[r2SCAN+SOC] Y8NSe3S3 [R-3m], neutral Y vacancy (5-fold site), 30-atom cell, from the pure elements (remark: doubtful: it includes the strain energy of another functional's geometry): formation energy = 1.64 eV
[r²SCAN] CsAg3F6 [#1], neutral F vacancy (V(F)) (site 5 of 6), 30-atom cell, chemical potentials of the pure elements: formation energy = 2.15 eV
[DFT-LDA] rocksalt InTe, neutral Te vacancy (V(Te)), 32-atom cell, In-rich growth conditions (remark: doubtful: it includes the strain energy of another functional's geometry): formation energy = 1.24 eV
[r2SCAN+D3(BJ)-ATM+SOC] La5Y3S8 [#166], neutral La vacancy (V(La)) (site 1 of 3), 32-atom cell, chemical potentials of the pure elements (remark: doubtful: it includes the strain energy of another functional's geometry): formation energy = 2.44 eV
[DFT-LDA] V4CrMn [#123], neutral Cr on the vanadium site (Cr(V)) (next to 4 Cr, 1 Mn and 9 V), 24-atom cell, chemical potentials of the pure elements (remark: doubtful: it includes the strain energy of another functional's geometry): formation energy = 0.09 eV
[GGA-PBEsol] ordered Li3As0.5Sb0.5 [#187], neutral O interstitial defect (O(i)), 24-atom cell, chemical potentials of the pure elements: formation energy = -2.59 eV
[SCAN+rVV10] CaNi2Ga [#194], neutral Ni vacancy (V(Ni)), 32-atom cell, chemical potentials of the pure elements (remark: doubtful: it includes the strain energy of another functional's geometry): formation energy = 0.83 eV
[PET-OMat-S (machine-learned potential)] Zr3IrRhAuZn3 [#143], neutral Zn vacancy (V(Zn)), 27-atom cell, chemical potentials of the pure elements: formation energy = 1.49 eV